First-principles data

Compound & Case & Theory & Remark & Arrhenius activation energy for desorption of the gaseous product at 250 °C [eV] & log10 A (s⁻¹) for desorption of the gaseous product at 250 °C & log10 of the desorption rate constant of the gaseous product in s⁻¹ at 250 °C \\
\hline
TiN(111) with a full monolayer of O at the next-layer N lattice sites and 1/3 ML H bonded to O & reaction Mo(CO)6 → Mo(CO)5* + CO, supercell area 0.93 nm², p_gas = 10 Pa & transition-state theory on r2SCAN+rVV10 & not checked against measurements & 0.24 & 14.6 & 12.2 \\